Simulation summary

Calculations on CrO₄Os (P2/c, no. 13) with r²SCAN+U yield a calculated band gap of 0.63 eV.
With PBEsol+DMFT at 600 K with a fixed double counting, paramagnetic, we obtain for N₃NiTi₂ (C2/m, no. 12) (double counting: fixed, bands: pbesol, kelvin: 600) a paramagnet's gap by DMFT of 0.0 eV, a mass enhancement by DMFT of 4.94, an electronic heat capacity coefficient γ by DMFT, per formula unit of 61.7 mJ/(mol K²), a paramagnet's largest lasting local moment along one axis by DMFT of 0.79 μB and a largest instantaneous local moment along one axis by DMFT of 1.35 μB.
Calculations on CoGe (C2/m) with r²SCAN yield a volume of 13.5 Å³ per atom.
Calculations on AuBNi (P3̄m1, no. 164) with r²SCAN yield a density of 12.41 g/cm³, an energy above competing phases of 378 meV/atom, a cohesive energy of 4.54 eV/atom and a states at Fermi level of 0.25 per eV per atom.
Calculations on AuIrO₄ (R3̄m, no. 166) with PET-MAD, harmonic, on a structure that the potential relaxed and DFT didn't yield a lowest optical phonon at Γ (negative if imaginary) by a learned potential of 92 cm⁻¹, a highest phonon at Γ without the LO shift by a learned potential of 746 cm⁻¹, a lowest phonon among the waves that double the cell (negative if imaginary) by a learned potential of 54 cm⁻¹, a most imaginary phonon (negative, or 0 if there is none) by a learned potential of 0 cm⁻¹, a top of the phonon spectrum by a learned potential of 754 cm⁻¹ and a mean phonon frequency by a learned potential of 359 cm⁻¹.
Calculations on Li3NbO3 (Pmn21) with r²SCAN yield a volume of 9.6 Å³ per atom.
Calculations on TiVN2 (P63/mmc) with PBEsol+DMFT at 600 K yield a magnetic ions' share of the states at the poorer edge of the gap by DMFT, taken as 0 if there is no gap or a wide band sets it of 0.00 %.
Calculations on Ti2RuO6 (P-421m) with r²SCAN yield a volume of 10.4 Å³ per atom.
With r²SCAN, we obtain for CdO (P63/mmc) a formation energy of -1.21 eV per atom. Experimentally, CdO (Fm-3m) has a formation enthalpy of -259 kJ/mol, or -1.342 eV/atom (298 K).
With r²SCANh, we obtain for GaAlO3 (R32) a formation energy of -2.71 eV per atom.
Calculations on Cu₂O₆Ru (P6₃/mcm, no. 193) with r²SCAN yield a volume of 9.9 Å³ per atom.
Calculations on O₅RhSc₂ (Cc, no. 9) with HSE06 yield a calculated band gap of 0.23 eV.